Compound, Symmetry, Method, Result
ReNbCe2N6, P2_1/c, r²SCAN, L* 72; a* (CIELAB colour) -1; color parameter b* -1; metric chroma C*ab 1
AlRh5Ca2P2, P4/mbm, r²SCAN, N(EF) 0.25 per eV per atom
triphylite (FeLiPO4), -, r2SCAN+U, average QTAIM charge of Li 0.91 e; average QTAIM charge of Fe 1.54 e; average QTAIM charge of P 3.86 e; average QTAIM charge of O -1.58 e
Rh3LaP, I4mm, r²SCAN, La 5d PDOS at EF (states/eV/La atom) 0.21; La 4f PDOS at EF (states/eV/La atom) 0.070; Rh 4d PDOS at EF (states/eV/Rh atom) 0.54; P 3p PDOS at EF (states/eV/P atom) 0.25